Simulation summary

| formula | space group | case | functional | remark | result |
|---|---|---|---|---|---|
| amorphous SiO2 with 4.1 Si-CH3 per nm² | - | F atom (bonded to Si of the surface) of reacted F2 (split into F (on Si) and CH3F (with CH3 from the slab, with no bond to the surface)), coverage 0.69 per nm² | HSE06 ΔSCF on r2SCAN+rVV10 geometries | its lab check passed, but had no case like this; one small patch, and a learned potential made the glass; other products may be lower | core-level F 1s binding energy (from the vacuum level of the adsorbate-free surface, calibrated to one measured line) 691.59 eV |
| CNH2 on β-Mo2N(001) with both Mo and N atoms in the terminating layer | - | - | rev-vdW-DF2 | this method missed its lab check | formation energy (against CH4(g), NH3(g) and H2(g)) 0.38 eV |
| Ta2C | P-3m1, no. 164 | tungsten in an interstitial position (W_i) | RPBE on r2SCAN geometries | not checked against measurements | solution energy (against bulk W) 7.86 eV |
| sublimation Al3(NMe2)3H6(s) → Al3(NMe2)3H6(g) | - | molecular crystal, space group P21/c, 4 formula units per primitive cell | rev-vdW-DF2 | this method missed its lab check on differences between like compounds | change in zero-point energy on sublimation -1.7 kJ/mol |
| gaseous SnH3Ph | - | name: trihydrido(phenyl)tin | PBE0-D3(BJ)//ωB97X-D3(BJ) | not checked against measurements | vertical ionization energy 9.04 eV; adiabatic ionization energy 8.74 eV |
| (0001) face of β-Si3N4 bearing 6.0 NH2 and 6.0 NH per 100 Å² | - | reaction N-H* + AlMe2(OiPr) → N-AlMe2* + iPrOH (first ligand exchange), 1.50 nm² cell | r2SCAN+rVV10 | this method missed its lab check on barriers | activation barrier (from the adsorbed state) 1.12 eV; transition-state energy (relative to the separated reactants) -0.76 eV; reverse barrier (from the adsorbed products) 0.31 eV; overall barrier (largest rise from any state to a later one, desorption included) 2.11 eV |
| Pca2₁ Hf0.75Zr0.25O2 with 3.12% Ba on cation sites, compensated by vacancies on 1.56% of O sites | - | stress-free, one quasi-random Hf23Zr8BaO63 cell | HSE06 | not checked against measurements | calculated band gap (counting any defect levels) 5.40 eV |
| reaction Ir(CH2CHCH2)3(g) + 51/2 H2O2(g) → Ir(s) + 9 CO2(g) + 33 H2O(g) | - | - | RPBE//rev-vdW-DF2 | this method missed its lab check, putting depositions too far uphill | electronic reaction energy -82.62 eV; reaction free energy with each gas at 1 bar (200 °C) -93.10 eV; reaction free energy with each gas at 1 bar (300 °C) -95.18 eV; reaction free energy with each gas at 1 bar (400 °C) -97.21 eV |
| hydroxylated alpha-Al2O3 (0001) surface with 15.3 bridging OH groups per square nanometre | - | reaction O-AlMe(OiPr)* → O-AlHMe* + Me2C=O (β-hydride elimination; following O-H* + AlMe2(OiPr) → O-AlMe(OiPr)* + CH4; the grafted Al is bonded to one O and one OH of the surface), 1.37 nm² cell | HSE06-D3(BJ)//r2SCAN+rVV10 | not checked against measurements | reaction energy (to the separated products) 2.54 eV; reaction energy (to the adsorbed products, before desorption) 1.88 eV; desorption energy of the gaseous product 0.66 eV |
| polar orthorhombic (Pca21) Hf0.5Zr0.5O2 with V on 12.5% of the cation sites and N on 6.25% of the anion sites | - | stress-free, one quasi-random Hf14Zr14V4O60N4 cell, single domain, axis 1 the long one and 3 along the polarization as counted from fluorite | r2SCAN+rVV10 | not checked against measurements | piezoelectric constant d33,f of a clamped film (along c) -5.71 pm/V |
| reaction of [TiO(SO4)(H2O)4] with HSO4⁻ and H⁺ in water to give [Ti(SO4)2(H2O)4] and H2O | - | ligand, in any protonation state: sulfate | r2SCAN-D4/SMD//B3LYP-D4 with 12 explicit outer waters | not checked against measurements, and ωB97M-V/SMD's mean absolute error on binding constants is 1.8 log units | log10 of the equilibrium constant at 25 °C -3.1 |
| In-Ga-Zn oxide (amorphous, 1:1:4 metal atomic ratio) | - | Ga atom (with a share of the trapped electrons; neighbours O at 1.88, 1.96 and 2.00 Å; nearest metal In at 2.77 Å; 4.32 Å from the defect) at an O vacancy holding one H (charge -1; as H on metal; the missing O was bonded to 1 In and 2 Zn; nearest metals Zn at 1.9 Å, Zn at 1.9 Å, In at 2.5 Å, Zn at 3.0 Å and Ga at 3.1 Å) | LAK ΔSCF on r2SCAN geometries | not checked against measurements; a learned potential made the glass; metals trap two of the electrons, and in HSE06 such forms are almost never as stable as charge +1; includes a lasting rearrangement of the glass; without the cell's charged background, about 0.2 eV higher per unit of positive charge | core-level Ga 2p binding-energy shift (relative to its element's mean in the defect-free film) 0.08 eV |
| hydroxylated bixbyite In2O3(111) (3.4 bridging OH per nm²) with adsorbed AlCl3 | - | coverage 0.56 per nm², intact | HSE06-D3//r2SCAN+rVV10 | not checked against measurements; counts from the monomer, though the vapour can be largely dimers; at best metastable, as a reacted form is lower in r2SCAN+rVV10 | adsorption energy (negative if bound) -3.43 eV |
| amorphous In-Ga-Zn oxide (In:Ga:Zn = 4:2:3) | - | In atom (bonded to 6 O; 3.71 Å from the defect) at an O vacancy holding one H (charge -1; as H on metal; the missing O was bonded to 3 In and 1 Zn; nearest metals In at 1.9 Å, In at 2.2 Å, In at 2.2 Å, In at 2.4 Å and Zn at 2.9 Å) | LAK on r2SCAN geometries | such values missed their lab check, which had only other elements; a learned potential made the glass; it may ionize in a larger cell; metals trap two of the electrons, and in HSE06 such forms are almost never as stable as charge +1 | quadrupole coupling C_Q of ¹¹⁵In 62 MHz |
| gas-phase ligand exchange SiH3N(CH3)2 + Zn(C2H5)2 → SiH3CH2CH3 + Zn(N(CH3)2)(C2H5) | - | - | PBE0-D3(BJ)//ωB97X-D3(BJ) | not checked against measurements | reaction enthalpy at 298 K 9.1 kJ/mol |
| gaseous ZnMe(NMe2) | - | name: (dimethylamido)(methyl)zinc | PBE0-D3(BJ)//ωB97X-D3(BJ) | not checked against measurements; the ion is at best metastable | adiabatic electron affinity -0.23 eV; anion vertical detachment energy 0.64 eV |
| interstitial O at the asymmetric 52.2° grain boundary (3 -4 0)/(2 -11 10) (Σ75) in CsCl-type NiAl | - | site ranked 17 of 141 from the most stable by a learned potential, 0.81 solute atoms per nm² | LAK + Landauer transport | the same calculation in r2SCAN missed its lab check on pure metals' clean boundaries; may depend on the cell's size; may not be converged | specific resistance added to the clean boundary's 0.044 fΩ m²; specific resistance 0.821 fΩ m²; mean electron reflection probability (incident from the (3 -4 0) grain) 45.5 %; mean electron reflection probability (incident from the (2 -11 10) grain) 46.1 %; Landauer conductance per area 0.5578 ×10¹⁵ S/m² |
| perovskite (CaTiO3)_8 containing 7 substitutional Sn at Ti positions | - | one quasi-random cell, stress-free, space group P-1, pseudocubic axes a ≤ b ≤ c | LDA | the same calculation in PBEsol on the r2SCAN+rVV10 structure missed its lab check | optical permittivity along a 4.43; optical permittivity along b 4.49; optical permittivity along c 4.47 |
| clean Cu(111) | - | Cl atom (bonded to Ta, and to Cu of the surface; one of 4 alike) of intact adsorbed TaCl5, coverage 1.14 per nm² | RPBE ΔSCF on r2SCAN+rVV10 geometries | not checked against measurements | core-level Cl 2p3/2 binding-energy shift (relative to Cl bonded to Ta in gaseous TaCl5, 2.32 Å from its heavy neighbour, after adding the adsorbate-free surface's work function) -2.09 eV |
| a 2-atom Pt cluster on Si(111), with one CH3 on each top Si atom | - | lowest form found, unreacted with the surface | rev-vdW-DF2 | the same calculation in r2SCAN+rVV10 missed its lab check; includes a reaction with the surface; rests on an intact structure that is metastable against reacting with the surface | binding energy per atom against isolated adatoms (positive if bound) -1.65 eV; energy to detach one atom as an isolated adatom -3.30 eV |
| bare C54-phase TiSi2(001) | - | reaction [C6H6N]* + MoCl5 → Cl* + [C6H6N]MoCl4 at a full inhibitor layer of aniline (bound by aniline → C6H6N* + H*; 4.5 per nm²), 1.57 nm² cell | optB88-vdW//r2SCAN+rVV10 | not checked against measurements; from a constrained structure, not a true saddle; the slab has a lower form | transition-state energy (relative to the separated reactants) 1.09 eV |
| Ge wet-etch step modeled by Ge-Ge cleavage of the GeH2(OH)-GeH3 cluster with F⁻(aq) | - | 3 further explicit waters, etchant at 1 mol/L, associative path | ωB97M-V/SMD//B3LYP-D4 | this method missed its lab check | electronic energy of the product complex relative to the separated reactants -21.3 kJ/mol |
| Pca2₁ ZrO2 with 3.12% Mg on cation sites, compensated by vacancies on 1.56% of O sites | - | (001) film at -2% biaxial strain, one quasi-random Zr31MgO63 cell | PBEsol | not checked against measurements | lattice constant a 5.143 Å; lattice constant b 4.948 Å; lattice constant c 5.151 Å |
| amorphous oxide of In and Ga in the atomic ratio 1:1 | - | O atom (neighbours Ga at 1.84 Å (which has 4 O), Ga at 1.88 Å (5 O), In at 2.24 Å (5 O); 3.86 Å from the defect) at an O vacancy (charge +2; the missing O was bonded to 2 In and 1 Ga; nearest metals In at 2.1 Å, In at 2.7 Å, Ga at 3.0 Å, Ga at 3.1 Å and Ga at 3.2 Å), 1 eV broadening, energy scale calibrated to ZnO's measured peak | r2SCAN with half a core hole | not checked against measurements; a learned potential made the glass; includes a lasting rearrangement of the glass | peak cross-section of the O K-edge absorption (1st of 2 peaks) 1.10 Mb; peak cross-section of the O K-edge absorption (2nd of 2 peaks) 1.16 Mb |